| crystal | space group | case | functional | result |
|---|---|---|---|---|
| HfTiO₂ | P6̄, No. 174 | - | SevenNet-l3i5 (machine-learned potential) | lowest zone-center optical phonon frequency (negative if imaginary) 91.91 cm-1 |
| HgZn₃S₄ | P3m1, No. 156 | +1.5% biaxial strain in the (0001) plane | DFT-PBE | lowest zone-center optical phonon frequency (negative if imaginary) 32.00 cm-1 |
| 2H-ScCuO2 | P63/mmc | +2.4% biaxial strain in the (10-10) plane | DFT-PBEsol | lowest zone-center optical phonon frequency (negative if imaginary) 62.04 cm-1 |
| Al₂AsSb | P4̄m2, No. 115 | on the lattice of Al2PSb | DFT-PBE | lowest zone-center optical phonon frequency (negative if imaginary) 73.16 cm-1 |
| In₂B₄NSb₅ | P3m1, No. 156 | - | PET-OMAD-S (machine-learned potential) | lowest zone-center optical phonon frequency (negative if imaginary) -265.6 cm-1 |
| trigonal tellurium | - | -2.4% biaxial strain in the (0001) plane | PBE+D4 | lowest zone-center optical phonon frequency (negative if imaginary) 79.96 cm-1 |
| Cd6ZnSTe6 | Cm | - | PET-OMat-S+D3(BJ) (machine-learned potential) | lowest zone-center optical phonon frequency (negative if imaginary) 26.44 cm-1 |
| AuCu₅Cl₆ | R3, No. 146 | - | GFN1-xTB (tight binding) | lowest zone-center optical phonon frequency (negative if imaginary) 32.27 cm-1 |
| TaSbSe₅ | I4mm, No. 107 | - | MACE-MPA-0 (machine-learned potential) | lowest zone-center optical phonon frequency (negative if imaginary) -40.26 cm-1 |
| MgZnSe2 | P3m1 | +1% uniaxial strain along [1-100] | MACE-MPA-0 (machine-learned potential) | lowest zone-center optical phonon frequency (negative if imaginary) 51.56 cm-1 |
| FeSi-type osmium monosilicide | - | - | DFT-PBE | lowest zone-center optical phonon frequency (negative if imaginary) 120.6 cm-1 |
| Ba₂ZrTiO₆ | Amm2, No. 38 | +1% biaxial strain in the (100) plane | DFT-PBE | lowest zone-center optical phonon frequency (negative if imaginary) 76.87 cm-1 |
| MgZnO2 | R-3m | +2% uniaxial strain along [1-100] | DFT-PBEsol | lowest zone-center optical phonon frequency (negative if imaginary) 145.1 cm-1 |
| W₂MoO₉ | Cmmm, No. 65 | - | PET-OMAD-S (machine-learned potential) | lowest zone-center optical phonon frequency (negative if imaginary) -305.9 cm-1 |
| Sc₃GaN₄ | R3̄m, No. 166 | - | DFT-PBEsol | lowest zone-center optical phonon frequency (negative if imaginary) 108.4 cm-1; average high-frequency dielectric constant 10.35; zero-frequency electronic refractive index (directional average) 3.218 |
| SnSiO₄ | C2/m, No. 12 | - | MACE-MPA-0 (machine-learned potential) | lowest zone-center optical phonon frequency (negative if imaginary) -92.06 cm-1 |
| rutile tin dioxide | - | - | DFT-PBEsol | lowest zone-center optical phonon frequency (negative if imaginary) 103.1 cm-1 |
| AlCu₂InO₄ | P3̄m1, No. 164 | -2.4% biaxial strain in the (0001) plane, other dimensions held | MACE-MPA-0+D3(BJ) (machine-learned potential) | lowest zone-center optical phonon frequency (negative if imaginary) 47.63 cm-1 |
| TiHfSe₄ | Imma, No. 74 | - | PET-MAD-S 1.6 (machine-learned potential) | lowest zone-center optical phonon frequency (negative if imaginary) -54.29 cm-1 |
| SrCu2O3 | Cmmm | at 1.5 GPa | DFT (LDA) | lowest zone-center optical phonon frequency (negative if imaginary) 118.7 cm-1 |
| YScSi₂O₇ | C2, No. 5 | +1.2% biaxial strain in the (001) plane | DFT-r2SCAN | lowest zone-center optical phonon frequency (negative if imaginary) 120.2 cm-1; average high-frequency dielectric constant 3.218; zero-frequency electronic refractive index (directional average) 1.794 |
| Rb₂K₂Se₃S₃ | Cm, No. 8 | - | DFT-PBE | lowest zone-center optical phonon frequency (negative if imaginary) 33.86 cm-1 |
| indium monosulfide | C2/m, No. 12 | +1% biaxial strain in the (001) plane | revPBE+D3(BJ) | lowest zone-center optical phonon frequency (negative if imaginary) 43.70 cm-1 |
| CuPt-ordered GaAlAs₂ | - | at 2 GPa | MACE-MPA-0 (machine-learned potential) | lowest zone-center optical phonon frequency (negative if imaginary) 71.23 cm-1 |
| BiSbTe₃ | R3m, No. 160 | -2.25% biaxial strain in the (0001) plane | vdW-DF-C09 | lowest zone-center optical phonon frequency (negative if imaginary) 49.37 cm-1 |
| tin monosulfide | - | isolated sheet, +1.5% biaxial strain in its plane | PET-OMat-S (machine-learned potential) | lowest zone-center optical phonon frequency (negative if imaginary) 53.37 cm-1 |
| Ca₃NP | Pm3̄m, No. 221 | - | DFT (LDA) | lowest zone-center optical phonon frequency (negative if imaginary) 102.8 cm-1 |
| Ta₄Ti₃C₇ | Cm, No. 8 | - | SevenNet-0 (machine-learned potential) | lowest zone-center optical phonon frequency (negative if imaginary) 83.65 cm-1 |
| Sn₂Si₃O₁₀ | C2, No. 5 | - | MACE-MPA-0 (machine-learned potential) | lowest zone-center optical phonon frequency (negative if imaginary) -34.85 cm-1 |
| SiGe | P3m1, No. 156 | - | rev-vdW-DF2 | lowest zone-center optical phonon frequency (negative if imaginary) 54.90 cm-1 |
| Ti₂GaAl | P4/mmm, No. 123 | +2.25% biaxial strain in the (001) plane | DFT (LDA) | lowest zone-center optical phonon frequency (negative if imaginary) 158.6 cm-1 |
| RbCaBr3 | Pm-3m | - | DFT-r2SCAN | lowest zone-center optical phonon frequency (negative if imaginary) 11.44 cm-1 |